HSE06@PBE predicts that Zn3P2 (Ia-3) has a calculated E_g (direct) of 1.037 eV. Experimentally, Zn3P2 (tetragonal, P42/nmc) has a band gap of 1.5 eV (direct).

DFT (PBEsol) gives ZrSn2GeSi2N8 (Pm, monoclinic) a calculated E_g (direct) of 1.326 eV.